Bi2PTe3IBr2 (space group Cm), (132) surface; r2SCAN+rVV10; γ_surf: 0.39 J/m2
hexagonal ScZrTi (10-11) surface (space group P-6m2); r2SCAN+rVV10; γ_surf: 1.74 J/m2
Mg3As2 (space group P42/nmc), (100) surface; r2SCAN+rVV10; γ_surf: 0.77 J/m2
BaGa2Si4 (space group Cmc21), (100) surface; r2SCAN; γ_surf: 1.01 J/m2